First-principles data

1. In₂Al₂As₃Bi in R3m: SevenNet-0 (machine-learned potential) lowest zone-centre optic mode frequency (negative when imaginary) 30.27 cm⁻¹
2. cubic Laves phase YAl₂: PET-MAD-S 1.6 (machine-learned potential) lowest zone-centre optic mode frequency (negative when imaginary) 143.5 cm⁻¹
3. Ga₃Al₄As₇ in R3m, R3m chemical order, 29% hetero-pairs: PET-OMAD-S+D3(BJ) (machine-learned potential) lowest zone-centre optic mode frequency (negative when imaginary) 33.29 cm⁻¹
4. SiGe3 in P-6m2, -1% uniaxial strain along [1-100]: DFT (PBEsol) lowest zone-centre optic mode frequency (negative when imaginary) 49.21 cm⁻¹